DFT results

SCAN predicts that Cr₂In [I4/mmm, No. 139] (under +3.6% shear between [100] and [001]) has a density of states within about 0.2 eV of the Fermi level of 0.739 states/eV per atom and a mean Fermi velocity of 3.517 10⁵ m/s.
LDA gives Zr2NTe [Pmm2] a formation energy of -1.1 eV per atom.
MACE-MPA-0 (machine-learned potential) predicts that MnAgAl₂ [P4/mmm, No. 123] has an elastic constant C44 of 48.42 GPa, a Poisson's ratio (Hill average) of 0.323, a longitudinal speed of sound in a polycrystal of 5.283 km/s, a transverse speed of sound in a polycrystal of 2.704 km/s and an elastic Debye temperature of 367.9 K.
MACE-MPA-0 (machine-learned potential) predicts that 4H-Ge [P63/mmc] (started as P63/mmc) has a bulk modulus of 76 GPa. Measurements on Ge (diamond structure, Fd-3m) find a bulk modulus of 74.9 GPa (295 K).